DFT results

crystal; space group; case; functional; result
(110) FeNi3B2 surface; No. 42; 5.4 Å film; PBE; "mean distance to the nearest neighbour 2.029 Å; distance between the film's outermost nuclei 4.612 Å; shortest distance between two atoms 1.952 Å"
(110) Hf2ZrCN2 surface; No. 107; 4.5 Å film; PBEsol; "mean distance to the nearest neighbour 2.195 Å; distance between the film's outermost nuclei 2.390 Å; shortest distance between two atoms 2.119 Å"
(100) CoPdNiSi6 surface; No. 44; 3.8 Å film; r2SCAN; "mean distance to the nearest neighbour 2.306 Å; distance between the film's outermost nuclei 2.264 Å; shortest distance between two atoms 2.276 Å"
palladium selenite; No. 11; freestanding sheet, 2 layers; rev-vdW-DF2; "mean distance to the nearest neighbour 1.805 Å; height between the outermost atoms 10.22 Å; mean spacing of the layers 6.149 Å"
(010) TiTaGe2 surface; No. 38; 4.5 Å film; LDA; "mean distance to the nearest neighbour 2.568 Å; distance between the film's outermost nuclei 2.769 Å; shortest distance between two atoms 2.481 Å"
(111) silver surface; No. 225; 21.5 Å film; PBE; "mean distance to the nearest neighbour 2.916 Å; distance between the film's outermost nuclei 19.02 Å; shortest distance between two atoms 2.911 Å"
(11-20) RuRh surface; No. 166; 4.0 Å film; PBEsol; "mean distance to the nearest neighbour 2.494 Å; distance between the film's outermost nuclei 2.470 Å; shortest distance between two atoms 2.407 Å"
(010) Ti2HfCN2 surface; No. 44; 8.7 Å film; PBEsol; "mean distance to the nearest neighbour 2.077 Å; distance between the film's outermost nuclei 6.615 Å; shortest distance between two atoms 1.989 Å"
Li2Mg; Cmcm; (100) surface, 12.2 Å film; PBE; "mean distance to the nearest neighbour 2.867 Å; distance between the film's outermost nuclei 9.713 Å; shortest distance between two atoms 2.781 Å"
(001) SbTe2I surface; No. 51; 11.3 Å film; PBEsol; "mean distance to the nearest neighbour 2.904 Å; distance between the film's outermost nuclei 9.489 Å; shortest distance between two atoms 2.734 Å"
Al2GaSe2S; -; sheet; PBE; "mean distance to the nearest neighbour 2.405 Å; height between the outermost atoms 5.022 Å; lattice constant a 3.725 Å; lattice constant b 19.37 Å; mean distance from Ga to its 4 nearest neighbours 2.491 Å; mean distance from Al to its 4 nearest neighbours 2.452 Å"
(100) ordered Si0.5Ge0.5O2 surface; No. 65; 6.1 Å film; PBE; "mean distance to the nearest neighbour 1.765 Å; distance between the film's outermost nuclei 5.878 Å; shortest distance between two atoms 1.682 Å"
TaWMo; -; (010)-cut slab, about 14 Å thick (on the ordered crystal's own axes), with Ti for the outermost Mo; PBE; "mean distance to the nearest neighbour 2.736 Å; height between the outermost atoms 11.30 Å; distance from a replaced site to the nearest atom of the rest of the film 2.800 Å"
tantalum digermanide; -; (0001)-cut slab, about 11 Å thick, with Al for the outermost Ge; PBEsol; "mean distance to the nearest neighbour 2.635 Å; height between the outermost atoms 9.299 Å; distance from a replaced site to the nearest atom of the rest of the film 2.716 Å"
SnS; Pnma; (110) surface, 3.8 Å film; PBEsol; "mean distance to the nearest neighbour 2.603 Å; distance between the film's outermost nuclei 2.766 Å; shortest distance between two atoms 2.575 Å"
(0001) InCu3O2 surface; No. 166; 13.1 Å film; PBE; "mean distance to the nearest neighbour 1.958 Å; distance between the film's outermost nuclei 10.66 Å; shortest distance between two atoms 1.839 Å"
(11-20) HfTaCN surface; No. 160; 6.3 Å film; PBEsol; "mean distance to the nearest neighbour 2.105 Å; distance between the film's outermost nuclei 4.777 Å; shortest distance between two atoms 2.045 Å"
Co; -; (0001) film, about 8 Å thick, with Ni for the outermost Co; PBEsol; "mean distance to the nearest neighbour 2.414 Å; height between the outermost atoms 5.872 Å; distance from a replaced site to the nearest atom of the rest of the film 2.421 Å"
(11-20) YInTeSe surface; No. 160; 8.4 Å film; PBEsol; "mean distance to the nearest neighbour 2.862 Å; distance between the film's outermost nuclei 6.718 Å; shortest distance between two atoms 2.697 Å"
(11-20) Au2AlSn surface; No. 187; 8.2 Å film; PBEsol; "mean distance to the nearest neighbour 2.641 Å; distance between the film's outermost nuclei 6.791 Å; shortest distance between two atoms 2.590 Å"
(010) Hf2VCN2 surface; No. 44; 6.6 Å film; PBEsol; "mean distance to the nearest neighbour 2.120 Å; distance between the film's outermost nuclei 4.571 Å; shortest distance between two atoms 1.939 Å"
SnGeS2Se2; No. 10; freestanding sheet, 1 layer; PBE+D3(BJ); "mean distance to the nearest neighbour 2.524 Å; height between the outermost atoms 3.213 Å; lattice constant a 3.623 Å; lattice constant b 6.274 Å"
(0001) MoAlSi surface; No. 153; 8.8 Å film; PBEsol; "mean distance to the nearest neighbour 2.544 Å; distance between the film's outermost nuclei 6.706 Å; shortest distance between two atoms 2.488 Å"
(100) Co2InSb surface; No. 12; 6.0 Å film; PBEsol; "mean distance to the nearest neighbour 2.488 Å; distance between the film's outermost nuclei 4.379 Å; shortest distance between two atoms 2.447 Å"
(110) PtNiSi2 surface; No. 99; 9.2 Å film; PBEsol; "mean distance to the nearest neighbour 2.343 Å; distance between the film's outermost nuclei 7.120 Å; shortest distance between two atoms 2.274 Å"
NiS; -; (001) film, about 14 Å thick, with O for the outermost S; PBEsol; "mean distance to the nearest neighbour 2.089 Å; height between the outermost atoms 11.96 Å; distance from a replaced site to the nearest atom of the rest of the film 1.851 Å"
(100) WMoN surface; No. 119; 6.3 Å film; PBEsol; "mean distance to the nearest neighbour 2.068 Å; distance between the film's outermost nuclei 4.580 Å; shortest distance between two atoms 2.003 Å"
(11-20) HfMoN2 surface; No. 187; 9.1 Å film; PBE; "mean distance to the nearest neighbour 2.054 Å; distance between the film's outermost nuclei 7.718 Å; shortest distance between two atoms 2.007 Å"
α-tin monoxide; -; freestanding sheet, 1 layer; PBE+D3(BJ); "mean distance to the nearest neighbour 2.247 Å; height between the outermost atoms 2.371 Å; lattice constant a 3.817 Å"
β-lead(II) oxide; No. 57; freestanding sheet, 3 layers; r²SCAN+D3(BJ); "mean distance to the nearest neighbour 2.230 Å; height between the outermost atoms 14.66 Å; mean spacing of the layers 5.969 Å"
PbSnO2; P4mm; sheet, 1 layer; rev-vdW-DF2; "mean distance to the nearest neighbour 2.276 Å; height between the outermost atoms 2.408 Å; lattice constant a 3.895 Å"
(100) HfZrN surface; No. 31; 8.1 Å film; PBEsol; "mean distance to the nearest neighbour 2.148 Å; distance between the film's outermost nuclei 6.317 Å; shortest distance between two atoms 2.055 Å"